Computed values

At the PBEsol level, Mg2Cd3ZnS6 (P2/m, monoclinic) (under uniaxial strain of -3% in the [001] direction, other dimensions fixed) shows an E_strained − E_unstrained of 7.270 meV atom⁻¹ and a uniaxial stress σ (positive in tension) of -4.117 GPa.